{"formula": "tetragonal FrBaCl3", "sg": "I4/mcm", "case": "start: PBE", "xc": "G₀W₀@PBE", "least direct gap by G0W0 from PBE [eV]": 7.43, "excess of the least direct gap over the band gap by G0W0 from PBE [eV]": 0.00}